Computed values

Formula  Symmetry  Case  Method  Calculated widest gap near the Fermi level [eV]  Calculated gap between filled and empty levels [eV]
HfSn3O8  Cm  neutral Sn vacancy (site 3 of 3), 36-atom cell  GW (G₀W₀@HSE06)  2.730  2.730